Task: estimate the DFT-r2SCAN result for the B interstitial in baddeleyite-type HfO$_2$ (spin magnetic moments of 0 and 1 μB in charge states +1 and 0, respectively) (remark: one charge is never the lowest (negative U); the host also self-traps holes; such barriers missed their lab check, and real ones can be far lower).
Answer: classical capture barrier from the configuration-coordinate curves (hole capture at charge 0) 1.53 eV